Calculated properties

formula & symmetry & system & theory & remark & calculated bandgap energy [eV] & observed \\
\hline
N$_{2}$Ta$_{3}$V & P3m1, #156 & - & HSE06 hybrid DFT & - & 0.00 & - \\
In$_{2}$IrZn & P6$_{3}$/mmc, #194 & - & HSE06 hybrid DFT & - & 0.00 & - \\
AsGeSb$_{3}$SiZn$_{2}$ & P1, #1 & - & optB88-vdW & doubtful: the gap is so narrow that the bands may be crossed or inverted & 0.06 & - \\
CdAuAgGeTe₄ & I4̄, no. 82 & - & HSE06 hybrid DFT & - & 0.41 & - \\
AgPdTi$_{6}$ & Pm-3, #200 & - & optPBE-vdW & - & 0.00 & - \\
MgNa$_{2}$S$_{4}$Si & I-42m, #121 & - & HSE06 hybrid DFT & - & 4.20 & - \\
Mg$_{2}$SSe$_{2}$Zn & Imm2, #44 & - & GW (G₀W₀@r2SCAN) & - & 3.90 & - \\
Al$_{3}$CoTa$_{2}$ & R-3m, #166 & at 5 GPa & HSE06 hybrid DFT & - & 0.00 & - \\
PtTa$_{3}$ & Pm-3n, #223 & - & BEEF-vdW & - & 0.00 & band gap = 0 eV (A15, a metal, no gap) \\
AsI$_{5}$Sn$_{4}$ & C2/m, #12 & - & evGW0@PBEsol & - & 0.70 & - \\
HfSe$_{2}$Te$_{2}$Ti & P-3m1, #164 & - & r2SCAN-L & - & 0.00 & - \\
Cr4Ga & I4/m & - & vdW-DF3-opt1 & - & 0.00 & - \\